First-principles data

[PBE-D3(BJ)] LAU-type SiO2 at 365 K and 4 bar: relative energy (quartz form = 0) = 11.5 kJ/mol per T
[PBE-D3(BJ)] BPO4 (ATS topology) at T = 470 K and p = 2 bar: relative energy (quartz form = 0) = 2.84 kJ/mol per T